Calculated properties

- CoZrGe(001) surface (space group Pnma), thickness t = 3.6 Å: r²SCAN work function φ 3.55 eV
- RuB2, (110) film, about 7 Å thick: rMGGAC work function φ 5.24 eV